Computed values

Sr3Si2O7 (I4/mmm)
functional: r2SCAN
ρ: 5.369 g/cc
mean nearest-neighbor separation: 2.008 Å
unit-cell parameter a: 3.690 Å
lattice constant c: 19.58 Å
⟨dNN⟩ (Si site, 6-fold coordination): 1.834 Å

Mn2PtPdNi4 (Pmm2)
functional: r2SCAN
ρ: 10.70 g/cc
mean nearest-neighbor separation: 2.547 Å
unit-cell parameter a: 3.665 Å
lattice constant b: 3.712 Å
lattice constant c: 7.371 Å
⟨dNN⟩ (Mn site, 12-fold coordination): 2.608 Å

LuAgCuAl (F-43m)
functional: r2SCAN
ρ: 8.926 g/cc
mean nearest-neighbor separation: 2.825 Å
unit-cell parameter a: 6.525 Å
⟨dNN⟩ (Lu site, 8-fold coordination): 2.825 Å

Mo2RhCu5 (Amm2)
functional: r2SCAN
ρ: 9.832 g/cc
mean nearest-neighbor separation: 2.546 Å
unit-cell parameter a: 4.248 Å
lattice constant b: 5.305 Å
lattice constant c: 9.180 Å
⟨dNN⟩ (Cu site, 12-fold coordination): 2.633 Å

SrCuMg2F8 (Cmmm)
functional: r2SCAN
ρ: 3.747 g/cc
mean nearest-neighbor separation: 2.018 Å
unit-cell parameter a: 6.744 Å
lattice constant b: 7.169 Å
lattice constant c: 6.449 Å
⟨dNN⟩ (Mg site, 6-fold coordination): 2.024 Å

Li2InBiCl6 (R-3)
functional: HSE06
ρ: 3.104 g/cc
mean nearest-neighbor separation: 2.637 Å
unit-cell parameter a: 6.655 Å
lattice constant c: 23.03 Å
⟨dNN⟩ (Li site, 6-fold coordination): 2.617 Å

PtCu3 (Pm-3m), (110) plane strained biaxially by -2%
functional: r2SCAN
ρ: 13.05 g/cc
mean nearest-neighbor separation: 2.553 Å
shortest Pt–neighbor distance in the first coordination shell: 2.553 Å
first-shell Pt bond distance (max.): 2.662 Å
strain perpendicular to the (110) plane: 2.179 %

CuNiSn8 (C222)
functional: r2SCAN
ρ: 7.622 g/cc
mean nearest-neighbor separation: 2.718 Å
unit-cell parameter a: 6.308 Å
lattice constant b: 11.70 Å
lattice constant c: 6.327 Å
⟨dNN⟩ (Ni site, 8-fold coordination): 2.712 Å